[r2SCAN] U2Ni3CuSi4 [P-4m2]: heat of formation = -0.63 eV atom⁻¹
[r2SCAN+U+rVV10] KIn2TiBr6 [P-1]: heat of formation = -1.24 eV atom⁻¹